rev-vdW-DF2//r2SCAN+rVV10 predicts that the reaction Zr* + 2 B(CH3)3(g) → [2 B in Zr's place, with 2 CH3 adsorbed]* + Zr(CH3)4(g) at a top Zr atom (originally bonded to 6 O) on unmodified (1̄11) face of monoclinic-phase ZrO₂ (surface unit cell of 1.33 nm²) (remark: not checked against measurements) has a reaction energy of the conversion of 3.78 eV.